bare NiAl(110), Ta atom (in a molecule with no bond to the surface; bonded to 5 N) of intact adsorbed Ta(NMe2)5, coverage 1.08 per nm² | r2SCAN on r2SCAN+rVV10 geometries (remark: a charge-transfer final state, so the main line may lie higher) | QTAIM charge of Ta in the presence of the core hole, including the hole's charge: 2.20 e | adsorbate Bader electron gain in the core-hole state (overstates charge transfer): 0.56
uncovered, distorted (100) face of TaN in its cubic phase, surface Ta atom (bonded to 5 N, and to Cl of the adsorbate; 0.7 Å below the adsorbate-free surface's top heavy atom) beside reacted MoOCl4 (split into Cl4Mo (on N and Ta) and O (on Ta)), at a coverage of 0.65/nm² | r2SCAN on r2SCAN+rVV10 geometries (remark: the thin slab distorts; the surface is metastable, as it has a lower form; other products may be lower) | ground-state partial charge on Ta from Bader analysis: 1.94 e | QTAIM charge of Ta in the presence of the core hole, including the hole's charge: 1.44 e
2H-molybdenum(IV) sulfide (space group P6$_3$/mmc, no. 194), tantalum-oxygen pair ($\mathrm{Ta_{Mo}}$–$\mathrm{O_{S}}$), 2H polytype, at the measured lattice, charge -1, atom: Ta with 1 O at 2.06 Å and 5 S at 2.44 to 2.45 Å, part of the defect | r²SCAN | ground-state q$_{Bader}$(Ta): 1.88 e
baddeleyite (zirconium oxide), tantalum-carbon pair ($\mathrm{Ta_{Zr}}$–$\mathrm{C_{O}}$), charge -1, on the O site with 4 Zr at 2.15 to 2.27 Å, atom: Ta with 1 C at 1.98 Å and 6 O at 2.01 to 2.27 Å, part of the defect | r²SCAN | ground-state q$_{Bader}$(Ta): 2.67 e
cubic IrAl (space group Pm-3m, no. 221), tantalum substituting for iridium ($\mathrm{Ta_{Ir}}$) | r²SCAN | net Bader charge of tantalum: -0.52 e | μ(Ta): 1.24 μ_B | defect relaxation volume: 6.1 Å^3 | shortest Ta-Al interatomic distance: 2.64 Å | shortest Ta-Ir interatomic distance: 3.01 Å